First-principles data

Within DD-r2SCAN, F at an interstitial site next to Ca substituting for Hf in monoclinic hafnium oxide (P2₁/c, monoclinic) (total magnetization (μB): 1 for q = -2, 0 for q = -3, metastable minimum for q = -2) (remark: one charge is never the lowest (negative U); such values missed their lab check) is found to have an emission width at 0 K (electron capture at charge -2) of 0.63 eV.